Calculated properties

formula & symmetry & system & functional & remark & result \\
\hline
Sn$_{7}$Ge$_{3}$Si$_{6}$ & Pm, No. 6 & under biaxial strain of +3% in the (010) plane, other dimensions fixed & DFT (LDA) & - & density of states within about 0.4 eV of the Fermi energy 0.176 states/eV per atom \\
MnP-type CrP & - & under biaxial strain of -4.5% in the (100) plane, other dimensions fixed & DFT (PBE) & - & average nearest-neighbor distance ⟨d$_{NN}$⟩ 2.264 Å; shortest Cr–neighbor distance in the first coordination shell 2.264 Å; largest Cr–ligand distance in the first coordination shell 2.319 Å \\
Mo4AlS8 & F-43m & at 4.5 GPa & AM05 & doubtful: the smearing may have much effect on the result & total magnetic moment per atom 0.0 μ_B/atom \\
Ge$_{2}$BiSb$_{3}$Te$_{8}$ & C222, No. 21 & - & DFT (PBEsol) & - & formation enthalpy 0.0 eV/atom \\